Computed values

When a neutral S vacancy (site 1 of 2) in LiInS2 [Pna21] (32-atom cell) is calculated with r2SCAN meta-GGA, the mean outward shift of the defect site's first shell of neighbours is -0.051 Å and the largest shift of a host atom is 0.523 Å.
We ran r2SCAN meta-GGA on a neutral Si-on-Rh antisite (12-fold site) in Ce4Rh12Si [Im-3m] (34-atom cell) and found that its mean outward shift of the defect site's first shell of neighbours is -0.045 Å and its largest shift of a host atom is 0.185 Å.
We ran r2SCAN meta-GGA on a neutral Ni-on-Rh antisite (site 2 of 3) in Rh3NiAl6 [P3m1] (30-atom cell) and found that its mean outward shift of the defect site's first shell of neighbours is -0.025 Å and its largest shift of a host atom is 0.037 Å.
When a neutral Ni-on-Ge antisite in Zr3Ni4Ge2Si2 [C2/m] (33-atom cell) is calculated with r2SCAN meta-GGA, the mean outward shift of the defect site's first shell of neighbours is -0.050 Å and the largest shift of a host atom is 0.127 Å.
When a neutral Se-on-I antisite (3-fold site) in Sb2SSeI2 [Pm] (24-atom cell) is calculated with rVV10, the mean outward shift of the defect site's first shell of neighbours is -0.222 Å and the largest shift of a host atom is 0.274 Å.
When the neutral B vacancy (V_B) in tetragonal B1 Ni1 Rh2 Sc1 [P4/mmm, no. 123] (30-site supercell) is calculated with r2SCAN meta-GGA, the mean outward shift of the defect site's first shell of neighbours is -0.088 Å and the largest shift of a host atom is 0.185 Å.
When neutral Si on the Co site (Si_Co) (site 2 of 2) in orthorhombic Co3 Ru1 Si8 [Fmmm, no. 69] (24-site supercell) is calculated with r2SCAN meta-GGA, the mean outward shift of the defect site's first shell of neighbours is 0.129 Å and the largest shift of a host atom is 0.142 Å.
When the neutral As vacancy (V_As) (next to 4 Ga) in tetragonal As6 B1 Ga4 In1 [P-4m2, no. 115] (24-site supercell) is calculated with r2SCAN meta-GGA, the mean outward shift of the defect site's first shell of neighbours is -0.176 Å and the largest shift of a host atom is 0.738 Å.